First-principles data

Task: estimate the TASK result for an N vacancy near the interface of SiO2 on Si3N4 (5.8 Å into the amorphous Si3N4 from interface 1, at a site bonded to 3 Si) (remark: one site in one model; shallow levels aren't counted; includes a wider rearrangement of the stack; probably a metastable form).
Answer: stable charge with the Fermi level at the VBM of amorphous Si3N4 1 e and stable charge with the Fermi level at the CBM of amorphous Si3N4 -3 e